Computed values

LDA gives NbMoC2 in P-6m2 a volume of 10.7 Å³ per atom. SCAN predicts that V3Mo3Si2 in R32 (shear strain of +5.4% between the [1-100] and [0001] directions) has a density of states within about 0.2 eV of the Fermi level of 0.385 states/eV per atom. r2SCAN predicts that Ti3Rh6Fe2Co in C2/m has a calculated band gap of 0.00 eV. r2SCAN predicts that LaPbBi2 in P4/mmm has a bulk modulus of 52 GPa.